DFT results

[RPBE//rev-vdW-DF2] HCOOH* → CHOH* + O* on Rh(211) at a MeCp precoverage of 1.7 nm⁻², in-plane cell area 1.78 nm² (remark: the layer has a lower arrangement that the search missed; any barrier to entering the layer is left out): transition-state energy relative to the gas-phase reactant = 0.77 eV
[r²SCAN+rVV10//rev-vdW-DF2] *MoI4 → *MoI3 + *I on CH3*-precovered Mo(110), 7.1 CH3* nm⁻², in-plane cell area 1.12 nm² (remark: the same calculation in rev-vdW-DF2 missed its lab check on clean surfaces' barriers; the layer rearranges into a higher form than its reference, and a lower one may exist): transition-state energy relative to the gas-phase reactant = -0.82 eV
[optB88-vdW//rev-vdW-DF2] CH3CH2OH(ads) → CH3CHOH(ads) + H(ads) on Ru(0001) with 1.3 nm⁻² of preadsorbed 2,3-dimethylbutadiene, 1.59 nm² cell, dmbd: 2,3-dimethylbutadiene (remark: the same calculation in rev-vdW-DF2 missed its lab check on clean surfaces' barriers; any barrier to entering the layer is left out): transition-state energy relative to the gas-phase reactant = 0.04 eV
[optB88-vdW//rev-vdW-DF2] the reaction Ir(CH2CHCH2)(CO)3* → Ir(CH2CHCH2)(CO)2* + CO* on Ir(211) precovered with 7.7 NH per nm², 1.82 nm² cell (remark: the same calculation in rev-vdW-DF2 missed its lab check on clean surfaces' barriers): transition-state energy relative to the gas-phase reactant = -2.95 eV